Calculated properties

Within AM05, ZnRh$_2$Si [P4/mmm, tetragonal] is found to have a lowest optical phonon frequency at Γ (imaginary shown as negative) of 101.1 cm^-1.
SrSbPO6 [P312] was studied in optPBE-vdW, where its Voigt–Reuss–Hill shear modulus equals 57.32 GPa, its Young's modulus (Voigt–Reuss–Hill average) equals 147.2 GPa, its elastic tensor component C$_{11}$ equals 264.6 GPa, its elastic tensor component C$_{12}$ equals 115.4 GPa and its elastic tensor component C$_{13}$ equals 53.77 GPa.
Within PET-OMAD-S (machine-learned potential), GaAl2BSb4 [Amm2] is found to have a Debye temperature from elastic wave velocities of 274.7 K.
Au2ZnSiS2Te2 [C2] was studied in HSE06, where its mean atomic volume equals 26.9 Å³/atom.
rock-salt scandium monoselenide was studied in HSE06 (remark: doubtful: it includes the strain energy of another functional's geometry), where its ΔH$_f$ equals -1.74 eV atom⁻¹.
ordered InP$_{0.8}$Sb$_{0.2}$ [Cm, monoclinic] was studied in PBEsol, where its mean atomic volume equals 27.0 Å³/atom.
scheelite calcium tungstate was studied in ωB97X, where its theoretical minimum direct band gap equals 11.08 eV.
Ni$_5$Cr [Cmmm, orthorhombic] was studied in MACE-MPA-0 (machine-learned potential), where its mean atomic volume equals 11.1 Å³/atom.